DFT results

When orthorhombic PtSi (011) with a cubic ScAl3 (100) overlayer is calculated with r²SCAN+rVV10, the work of interfacial separation is 2.44 J/m^2, the shortest interatomic distance across the interface is 2.48 angstrom and the work function difference (ScAl3 minus PtSi) is -1.24 eV.